DFT results

Calculations on NiAl3SiN5 in P21 with r²SCAN yield a formation energy per atom of -1.22 eV/atom. With r²SCAN, we obtain for Ti2GeN in P63/mmc, No. 194 a bulk modulus of 180 GPa.